Q: What does r2SCAN+U give for RbNp(AsO4)2 (space group R-3)?
A: The spontaneous magnetization is 0.11 T.